| formula | space group | case | functional | remark | formation energy from the elements [eV atom⁻¹] | expt. |
|---|---|---|---|---|---|---|
| tetragonal SiWS5 | I4mm | - | DFT (PBE) | doubtful: it includes the strain energy of another functional's geometry | 0.13 | - |
| trigonal Ti2SSe3 | P-3m1 | P-3m1 order with 12% unlike pairs | PET-OMAD-S (machine-learned potential) | doubtful: it includes the strain energy of another functional's geometry | -1.20 | - |
| monoclinic lithium niobate (LiNbO3) | C2/m | - | DFT (PBE) | - | -2.54 | LiNbO3 (hexagonal, R3c): formation enthalpy = -1365.2 kJ/mol, or -2.8299 eV/atom (298 K) |
| MgZnO2 | P3m1 | P3m1 order with 38% unlike pairs | DFT-LDA | - | -2.19 | - |
| monoclinic SnTiMoTe6 | Cm | - | revPBE | doubtful: it includes the strain energy of another functional's geometry | -0.29 | - |
| TlGa3AlN5 | R3m | - | PET-MAD-S 1.6+D3(BJ) (machine-learned potential) | - | -0.52 | - |
| rhombohedral indium fluoride (InF3) | R-3c | started as R32 | LAK | doubtful: it includes the strain energy of another functional's geometry | -2.98 | formation enthalpy = -1189 kJ/mol |
| trigonal GeSi2 | P3m1 | - | DFT-LDA | - | 0.03 | - |
| monoclinic Ta2F | C2/m | - | DFT (PBE) | doubtful: it includes the strain energy of another functional's geometry | -0.79 | - |
| hexagonal TaCdSe2 | P-6m2 | - | SevenNet-0 (machine-learned potential) | - | -0.63 | - |
| PdAu3Sn | P3m1 | - | r2SCAN meta-GGA | - | -0.11 | - |
| monoclinic ZrW3Si8 | Cm | - | DFT (PBE) | doubtful: it includes the strain energy of another functional's geometry | -0.10 | - |
| NbCd | Pmma | - | TPSS | doubtful: it includes the strain energy of another functional's geometry | 0.20 | - |
| orthorhombic scandium niobate (ScNbO4) | Cmmm | - | LAK | doubtful: it includes the strain energy of another functional's geometry | -3.30 | - |
| LiAlS2 | R-3m | - | optB88-vdW | - | -1.49 | - |
| Sr3ZrTi2O9 | P-3m1 | - | DFT (PBE) | doubtful: it includes the strain energy of another functional's geometry | -3.15 | - |
| CdHgTe2 | P3m1 | - | DFT (PBE) | - | -0.32 | - |
| EuGa3Al | I4mm | - | SevenNet-0 (machine-learned potential) | - | -0.43 | - |
| tetragonal CoNi3Ge2Si2 | P4mm | - | DFT (PBEsol) | - | -0.39 | - |
| TiV2WN4 | Pmm2 | - | DFT (PBE) | - | -1.10 | - |
| B20 cobalt monosilicide | P2_13 | - | MACE-MPA-0 (machine-learned potential) | - | -0.61 | formation enthalpy = -100 kJ/mol (298 K) |
| KSc2AgSe4 | P2/m | - | DFT (PBEsol) | - | -1.31 | - |
| trigonal PbZrCO | P3m1 | - | rev-vdW-DF2 | - | -0.65 | - |
| trigonal Sc2Ge2Se5 | P-3m1 | - | optB88-vdW | - | -1.14 | - |
| trigonal Ga2MnGeTe5 | P3m1 | - | rev-vdW-DF2 | - | -0.14 | - |
| hexagonal gallium arsenide (GaAs) | P6_3/mmc | - | r2SCAN meta-GGA | doubtful: it includes the strain energy of another functional's geometry | -0.01 | GaAs (F-43m): formation enthalpy = -71 kJ/mol, or -0.368 eV/atom (298 K) |
| rhombohedral PtAu | R-3m | - | DFT (PBE) | - | 0.05 | - |
| orthorhombic VSi | Cmmm | - | DFT (PBE) | - | -0.31 | - |
| monoclinic calcium orthogermanate (Ca2GeO4) | P2_1/c | - | RPBE | doubtful: it includes the strain energy of another functional's geometry | -2.35 | - |
| Mn2SeTe | P3m1 | - | DFT (PBE) | not the ground state | -0.20 | - |
| CaCH2S3Cl | C2/m | - | DFT (PBEsol) | - | -0.67 | - |
| trigonal HfSiC2 | P3m1 | - | rev-vdW-DF2 | - | -0.17 | - |